Simulation summary

Task: estimate the DFT-HSE06 result for Ba2V2Se2OF2 [I4/mmm] (remark: not the ground state).
Answer: second-order elastic constant C44 42.59 GPa, maximum site-projected spin moment 2.382 μ_B, ν_H 0.242, speed of sound (longitudinal, polycrystalline) 4.677 km/s, polycrystalline transverse sound velocity 2.728 km/s and elastic Debye temperature θ_D 334.9 K

Task: estimate the SevenNet-0 (machine-learned potential) result for YZn3N3 [P6_3/mmc].
Answer: second-order elastic constant C44 59.36 GPa, ν_H 0.305, speed of sound (longitudinal, polycrystalline) 6.020 km/s, polycrystalline transverse sound velocity 3.189 km/s and elastic Debye temperature θ_D 452.7 K

Task: estimate the MACE-MPA-0 (machine-learned potential) result for Li2Sr2PAs [P-6m2].
Answer: second-order elastic constant C44 30.65 GPa, ν_H 0.215, speed of sound (longitudinal, polycrystalline) 4.899 km/s, polycrystalline transverse sound velocity 2.951 km/s and elastic Debye temperature θ_D 341.0 K

Q: What does PET-OMat-S (machine-learned potential) give for MnMoF6 [R-3]?
A: The second-order elastic constant C44 is 14.43 GPa, the ν_H is 0.157, the speed of sound (longitudinal, polycrystalline) is 2.984 km/s, the polycrystalline transverse sound velocity is 1.903 km/s and the elastic Debye temperature θ_D is 246.2 K.

Task: estimate the SevenNet-l3i5 (machine-learned potential) result for Ta2CB [P-3m1].
Answer: second-order elastic constant C44 121.7 GPa, ν_H 0.294, speed of sound (longitudinal, polycrystalline) 5.454 km/s, polycrystalline transverse sound velocity 2.945 km/s and elastic Debye temperature θ_D 421.9 K

Q: What does MACE-MPA-0 (machine-learned potential) give for TaZn2Sb [I-4m2]?
A: The second-order elastic constant C44 is 71.68 GPa, the ν_H is 0.322, the speed of sound (longitudinal, polycrystalline) is 4.518 km/s, the polycrystalline transverse sound velocity is 2.314 km/s and the elastic Debye temperature θ_D is 300.6 K.

Q: What does SevenNet-0 (machine-learned potential) give for SrSbBiO6 [P312]?
A: The second-order elastic constant C44 is 31.83 GPa, the ν_H is 0.306, the speed of sound (longitudinal, polycrystalline) is 4.564 km/s, the polycrystalline transverse sound velocity is 2.415 km/s and the elastic Debye temperature θ_D is 320.2 K.

Task: estimate the SevenNet-0 (machine-learned potential) result for ErZnAsO [R-3m].
Answer: second-order elastic constant C44 30.95 GPa, ν_H 0.324, speed of sound (longitudinal, polycrystalline) 4.028 km/s, polycrystalline transverse sound velocity 2.056 km/s and elastic Debye temperature θ_D 264.5 K

Q: What does DFT-PBEsol give for Cd3Hg2SeTe4 [I-4m2]?
A: The second-order elastic constant C44 is 19.11 GPa, the ν_H is 0.356, the speed of sound (longitudinal, polycrystalline) is 3.034 km/s, the polycrystalline transverse sound velocity is 1.436 km/s and the elastic Debye temperature θ_D is 149.8 K.

Q: What does PET-MAD-S 1.6 (machine-learned potential) give for Al5P2Sb3 [R3m]?
A: The second-order elastic constant C44 is 29.92 GPa, the ν_H is 0.271, the estimated Vickers hardness (empirical correlation) is 4.874 GPa, the speed of sound (longitudinal, polycrystalline) is 5.324 km/s, the polycrystalline transverse sound velocity is 2.983 km/s and the elastic Debye temperature θ_D is 334.8 K.

Task: estimate the PET-OMAD-S (machine-learned potential) result for MgBeSe2 [I-42d].
Answer: second-order elastic constant C44 36.68 GPa, ν_H 0.305, speed of sound (longitudinal, polycrystalline) 4.985 km/s, polycrystalline transverse sound velocity 2.639 km/s and elastic Debye temperature θ_D 318.2 K

Q: What does DFT-HSE06 give for Ti2Ru3Ga [P4/mmm]?
A: The second-order elastic constant C44 is 91.55 GPa, the ν_H is 0.288, the speed of sound (longitudinal, polycrystalline) is 6.544 km/s, the polycrystalline transverse sound velocity is 3.571 km/s and the elastic Debye temperature θ_D is 492.6 K.